With GLLB-SC, we obtain for a freestanding sheet of WMoSSe3 (P2_1/m) (2-layer-thick film) a calculated band gap of 1.76 eV.
With HISS, we obtain for a (100)-oriented Li4CuNCl2 surface (Immm) (thickness t = 9.0 Å) a calculated band gap of 1.06 eV.